DFT results

V$_2$O$_{11}$Se$_2$ (space group C2/c, #15), interstitial vanadium, in equilibrium with the host's decomposition products / r2SCAN with HSE06 band edges / formation energy with Fermi level in mid gap 2.82 eV
ZnNaP (space group P4/nmm, #129), P$_{\mathrm{i}}$ center, growth conditions most conducive to defect formation / r2SCAN with HSE06 band edges / formation energy with Fermi level in mid gap 2.35 eV
FeMoWB$_2$ (space group Imm2, #44), (112) surface plane, B-terminated, with W beneath / r²SCAN / work function 4.90 eV
SrSnP$_2$O$_8$ (space group C2/c, #15), Sn$_{\mathrm{Sr}}$ center, growth conditions most conducive to defect formation / r2SCAN with HSE06 band edges (remark: further charges may be stable) / formation energy with Fermi level in mid gap 0.47 eV
Ga$_2$Mg$_2$SeS$_4$ (space group P$\bar{3}$m1, #164), N$_{\mathrm{Se}}$ center, growth conditions most conducive to defect formation / r2SCAN+rVV10 with HSE06 band edges (remark: further charges may be stable) / formation energy with Fermi level at valence band top (charge 0) 3.27 eV / formation energy with Fermi level at valence band top (charge -1) 3.41 eV
anatase TiO$_2$, Cl$_{\mathrm{i}}$ diffusion, charge state +1 / r²SCAN (remark: this method missed its lab check) / migration barrier (within the (0 0 1) plane) 1.09 eV
θ-Al$_2$O$_3$, F–vacancy pair moving on the O sublattice, charge state +3 / HSE (remark: The guest and the vacancy have formal charges of one sign, so they may repel, and be kept together only by the definition) / migration barrier (along [0 1 0]) 1.89 eV / top of the highest hop in which the guest moves 1.94 eV
TiSiO$_4$ (space group F$\bar{4}$3m, #216), Al$_{\mathrm{Si}}$ center / r2SCAN with HSE06 band edges (remark: further charges may be stable) / unpaired electrons (charge 0) 1 / unpaired electrons (charge -1) 0.00
CrRbO$_3$Cl (space group P2$_1$/c, #14), (100) surface plane, O-terminated, with Rb beneath, from the bulk band edges / HSE / electron affinity 4.14 eV
Rb2Li14Pb3O14 (space group #71), Ce-for-Pb substitution, most favourable growth environment for this defect, position 4i, (x, y, z) = (0, 0, 0.23) / r2SCAN with HSE06 band edges / formation energy with Fermi level at valence band top (charge +1) -0.84 eV / formation energy with Fermi level at valence band top (charge 0) -0.05 eV
PdTi$_6$Sb (space group Pm$\bar{3}$, #200), (100) surface plane, Ti$_2$Sb-terminated, with Ti beneath and, on the other side, Ti-terminated, with Ti$_2$Pd beneath / r²SCAN / mean surface energy 1.77 J/m² / mean tensile surface stress averaged over directions 1.4 N/m
diamond-cubic Ge, H$_{\mathrm{i}}$ diffusion, charge state +1 / RPA+ on r2SCAN's orbitals / migration barrier (in all three dimensions) 0.59 eV
Cu$_2$ZnSn$_{0.125}$Ge$_{0.875}$S$_4$ (space group I$\bar{4}$, #82), random solid solution / HSE / calculated band gap 1.81 eV
ordered ZnSiSb$_{0.5}$As$_{1.5}$ (space group C2, #5), C$_{\mathrm{Sb}}$ center, growth conditions most conducive to defect formation / r2SCAN with HSE06 band edges / formation energy with Fermi level at valence band top (charge +1) 3.00 eV / formation energy with Fermi level at valence band top (charge 0) 2.53 eV / formation energy with Fermi level at valence band top (charge -1) 2.55 eV
NbHf$_4$C$_4$ (space group I4/m, #87), (001) surface plane, NbHf4C4-terminated, with NbHf4C4 beneath / r²SCAN / work function 3.65 eV
UNa$_2$F$_6$ (space group P$\bar{3}$, #147), (10$\bar{1}$0) surface plane, terminated by half a layer of Na, with 2 F beneath, from the bulk band edges / r2SCAN+U / electron affinity 3.11 eV
Co2Fe0.25Ti0.75Ga (space group Fm-3m), random alloy / r²SCAN / volume 12.0 Å³/atom
NbBiO$_4$ (space group C2/c, #15), (100) surface plane, terminated by half a layer of Bi, with O beneath, from the bulk band edges / r²SCAN / ionization energy 4.69 eV
ordered Mg$_{0.5}$Cd$_{0.5}$Te (space group P3m1, #156), Li$_{\mathrm{Mg}}$ center / HSE / transition level above valence band (0/-1) 0.15 eV / transition level below conduction band (0/-1) 2.07 eV
Li2GeF6 (space group P42/mnm) / r2SCAN with HSE06 band edges (remark: only lower bounds) / p type limit above valence band 0.45 eV
V$_2$Nb$_2$BaO$_{11}$ (space group R$\bar{3}$m, #166), Vac$_{\mathrm{O}}$ (q = 0) center, O-rich chemical potential, lattice site 6c, frac. coords. [0, 0, 0.34] / r²SCAN / change of net moment 0.0 μB
ordered GeSe$_{0.875}$S$_{0.125}$ (space group P$\bar{1}$, #2), ($\bar{1}$12) surface plane, Se$_3$S-terminated, with 4 Se beneath / r2SCAN+rVV10 / surface energy 0.36 J/m2
Sc$_2$TeSe$_2$ (space group Immm, #71), self-trapped hole polaron / r2SCAN+rVV10 (remark: no self-trapped carrier was found) / trapping energy 0.00 eV
beta-Ga$_2$O$_3$, Ca$_{\mathrm{Ga}}$-V$_{\mathrm{Ga}}$ / HSE (remark: Ca_Ga–v_Ga can rearrange into a lower defect; v_Ga can rearrange into a lower defect) / binding energy (positive if they attract) (Ca_Ga(-1) + v_Ga(0) → Ca_Ga–v_Ga(-1)) 1.28 eV
TiBiSbO$_6$ (space group P$\bar{3}$1c, #163), (10$\bar{1}$2) surface plane, terminated by 2 O, with 2 O and TiSb beneath / r²SCAN / tensile surface stress averaged over directions 0.2 N/m
K$_3$BAs$_2$ (space group C2/c, #15), (110) surface plane, As-terminated, with K beneath / r2SCAN+rVV10 / empty surface states below conduction bottom 0.13 eV / tensile surface stress averaged over directions -0.1 N/m
In$_{0.65}$Sc$_{0.35}$NbO$_4$ (space group P2/c, #13), random solid solution / r²SCAN / mixing energy 2.3 meV/atom / interaction parameter 0.060 eV per shared site / density 5.73 g/cm³ / volume above Vegard's law 0.0 %
wurtzite AlSb, V$_{\mathrm{Sb}}$ center, growth conditions most conducive to defect formation / r2SCAN+rVV10 with HSE06 band edges (remark: further charges may be stable) / formation energy with Fermi level at valence band top (charge +3) 3.37 eV / formation energy with Fermi level at valence band top (charge +2) 3.20 eV / formation energy with Fermi level at valence band top (charge +1) 2.88 eV / formation energy with Fermi level at valence band top (charge 0) 3.47 eV / formation energy with Fermi level at valence band top (charge -1) 4.01 eV / formation energy with Fermi level at valence band top (charge -2) 5.06 eV
NiNdB$_5$O$_{10}$ (space group P2$_1$/c, #14), (010) surface plane, terminated by half a layer of O, with 2 B (out of NiB$_2$O$_2$), O, BO (out of BO$_2$), O (out of BO$_2$), NiO$_2$ (out of NiB$_2$O$_2$), O, half a layer of O, NdB$_2$, O, O, O, O, NdB$_2$, 2 O, O, NiB$_2$O$_2$, O, BO$_2$ and BO$_2$ beneath, from the bulk band edges / r2SCAN+U (remark: 4f levels left out) / ionization energy 7.29 eV
BaSb2F12 (space group P-1), F vacancy, site 2i at 0.46 0.78 0.09 / r2SCAN+rVV10 with HSE06 band edges (remark: further charges may be stable) / emission width at 300 K (hole capture at charge 0) 0.90 eV
WMoS4 (space group Cmm2), Mo on W's site, in the growth that favours it most / r2SCAN+rVV10 with HSE06 band edges / formation energy with Fermi level in mid gap -0.03 eV
GaZn$_3$Ca$_2$ (space group Cm, #8), (001) surface plane, Ca-terminated, with Zn beneath and, on the other side, CaZn-terminated, with Ga beneath / r²SCAN / mean surface energy 0.72 J/m² / mean tensile surface stress averaged over directions 0.5 N/m